DFT results

At the r2SCAN+rVV10 level, the reaction O-H* + Ru(cymene)(chd) → O-Ru(cymene)(chd·H)* (Ru(cymene)(chd) = (1,3-cyclohexadiene)(p-cymene)ruthenium) at a full inhibitor layer of bis(dimethylamino)dimethylsilane (bound by SiMe2(NMe2)2 + H* → SiC4H12N* + C2H7N; 0.7 per nm²) on methylated amorphous SiO2 (a model of SiOCH), with 2.8 Si-CH3 and 1.4 OH per nm² (1.45 nm² cell) (remark: not checked against measurements; from a constrained structure, not a true saddle; one patch of a glass that a learned potential made; the slab may have a lower form) shows an apparent activation energy relative to the separated reactants of 1.04 eV, an activation barrier relative to the adsorbed state of 1.88 eV and a ΔE‡ shift of the TS level by the inhibitor (inhibited − uninhibited, best site on each) of 1.04 eV.
At the transition-state theory on rev-vdW-DF2//r2SCAN+rVV10 level, the reaction GaCl3 → GaCl2* + Cl* at a full inhibitor layer of (dimethylamino)trimethylsilane (bound by SiMe3(NMe2) → SiC5H14N* + ½ H2; 2.0 per nm²) on bare molybdenum(110) (lateral cell area 1.54 nm², under 10 Pa of gas) (remark: not checked against measurements; a lower path may exist; from a constrained structure, not a true saddle; the inhibitors move aside, over an unknown barrier; the top may be a constrained point on the way into the layer; with estimated vibrations) shows a log10 of the surface reaction rate constant relative to the adsorbed state, k in s⁻¹, T = 250 °C of -3.8.
At the DLPNO-CCSD(T)/CBS//B3LYP-D4 plus ωB97M-V/SMD solvation level, the aqueous reaction HF + Sn(OH)3(OGa(OH)2(H2O)) → GaF(OH)2(H2O) + Sn(OH)4 (undissociated molecules at 1 mol/L in pure water, no explicit solvent) (remark: checked against only a few measurements; the continuum hydrates HF too weakly) shows a reaction free energy at 25 °C of -38.8 kJ mol⁻¹.
According to scalar-relativistic r2SCAN, the sodium–yttrium neutral-atom pair in isolation (lowest electronic state found, classical scattering, repulsive part of the potential, vs. center-of-mass energy) (remark: not checked against measurements) has a diffusion cross section at 100 eV of 3.47 Å², a diffusion cross section at 300 eV of 1.90 Å², a diffusion cross section at 1000 eV of 0.942 Å² and a diffusion cross section at 3000 eV of 0.429 Å².
According to r2SCAN+rVV10, epitaxial Rh strained to the in-plane lattice of Pd(111) has a pseudomorphic strain of the layer relative to its own face-centred cubic (111) plane (positive when stretched) of 2.7 %.
At the r2SCAN+rVV10 level, wurtzite-structure AlN with 25% of its cation sites occupied by Dy (zero stress, one Al₃₆Dy₁₂N₄₈ special quasirandom structure (SQS), single-domain) (remark: this method missed its lab check) shows a piezoelectric coefficient d33 of 11.1 pm/V, a piezoelectric coefficient d31 of -4.9 pm/V, a piezoelectric coefficient d15 of -4.7 pm/V and a clamped-film piezoelectric coefficient d33,f along c of 6.80 pm/V.
At the ωB97M-V/C-PCM//B3LYP-D4 level, the aqueous cleavage of the Si-N bond of Si(NH2)2(OH)-NHSiH3 (a cluster model of silicon nitride) by NH3 (3 further explicit waters, etchant at 1 mol/L, associative path) (remark: this method missed its lab check; the change with temperature is unreliable; ωB97M-V's Si-N barriers are far below those from measured etch rates) shows a log10 k (Eyring, per bond, k in s⁻¹, 80 °C, 1 M etchant) of -4.0.
At the r2SCAN+rVV10 level, one CH4 molecule in amorphous Si₄₂C₁₀O₆₄ cell representing H-free SiOC with 9 at.% C (most stable site in a single supercell, center 3.44 Å from the nearest unperturbed host atom, shortest guest–host distance d(H–O) = 2.61 Å) (remark: not checked against measurements; the glass is a bond-switching model) shows an insertion energy (from the gas phase, negative when bound) of -0.33 eV and a zero-point energy (ZPE) contribution to the energy of solution of 0.03 eV.
According to hybrid DFT (HSE06), N on Si's site in zinc-blende SiGe (space group F-43m) (an ordered alloy, charge 0, spin 1/2, about Td symmetry) has a sum of Ge atomic spin populations of 0.59 electrons, a sum of N atomic spin populations of 0.08 electrons and a sum of Si atomic spin populations of 0.33 electrons.
At the DFT-PBEsol level, the band of the bend of OH bonded to Al (mixed with the antisymmetric Al-O stretch of OH bonded to three Al; bend of OH bonded to three Al; 7 modes per cell) on hydroxylated alpha-Al₂O₃ (0001) carrying 5.1 × 10¹⁴ terminal and 5.1 × 10¹⁴ bridging OH per cm² (1.4 nm² surface cell) (remark: not checked against measurements; rough, from few k-points) shows a per-cell infrared absorption intensity summed over x and y in the surface plane of 590 km/mol.
According to a collision-limit estimate on ωB97M-V//PBE0-D3(BJ), the gas-phase reaction CrCl → Cr + Cl (remark: not checked against measurements) has an upper-limit estimate of log10(k_∞ / s⁻¹) at T = 200 °C of -27.7, an upper-limit estimate of log10(k_∞ / s⁻¹) at T = 300 °C of -20.3 and an upper-limit estimate of log10(k_∞ / s⁻¹) at T = 400 °C of -15.2.
At the LAK on r2SCAN geometries level, an O atom (bonded to 2 In and 2 Zn; to 2 In and 1 Zn without the defect; 3.08 Å from the defect) at interstitial H (charge +1; as a hydroxyl; nearest metals Zn at 2.4 Å, Zn at 2.6 Å, In at 2.7 Å, Ga at 3.0 Å and In at 3.0 Å) in a-InGaZnO₄ (cooling rate 270 K/ps) (remark: such values missed their lab check; a learned potential made the glass; includes a lasting rearrangement of the glass) shows a nuclear quadrupole coupling constant C_Q of ¹⁷O of 3.90 MHz.